Bi3Sn5 (space group R3m, #160) was studied in DFT (LDA), where its average DOS within approximately ±0.2 eV of the Fermi level equals 0.443 states/eV per atom.
Within WC, ordered Ta0.5Nb0.5N (space group Pmm2, #25) (+4.5% shear strain between [100] and [001]) is found to have an average DOS within approximately ±0.2 eV of the Fermi level of 0.073 states/eV per atom.